Within DFT-r2SCAN, the (111) facet of Ga2NTa4 in No. 55 is found to have a work function φ of 4.0 eV.

The (10-11) facet of Hf4N5U in No. 166 was studied in DFT-r2SCAN, where its work function φ equals 3.5 eV.

Within DFT-r2SCAN, the (11-20) facet of Ni2Pt3Sr in No. 191 is found to have a work function φ of 4.0 eV.

Within DFT-r2SCAN, the (211) surface of B2 RhGa in Pm-3m is found to have a work function φ of 4.7 eV.

Within DFT-r2SCAN, the (110) facet of Ag4Al4Sc3 in No. 71 is found to have a work function φ of 3.9 eV.

Within r²SCAN+rVV10, the (0001) facet of Au2Th in No. 191 is found to have a work function φ of 4.0 eV.

Within DFT-r2SCAN, the (110) facet of AlFe5Si4 in No. 123 (spin-paired calculation) is found to have a work function φ of 4.9 eV.

The (10-10) surface of Nb3GaC2 in P63/mmc was studied in DFT-r2SCAN, where its work function φ equals 3.9 eV.

Within DFT-PBEsol, the (110) facet of Pt3Sc2Ti in No. 123 is found to have a work function φ of 3.8 eV.

The (010) facet of Hf2ScSn in No. 63 was studied in DFT-r2SCAN, where its work function φ equals 3.4 eV.

The (010) surface of Ag2PbHgTe3S in Cm was studied in r²SCAN+rVV10, where its work function φ equals 4.8 eV.

Within DFT-r2SCAN, the (10-13) facet of Al2GdSi2 in No. 164 is found to have a work function φ of 4.2 eV.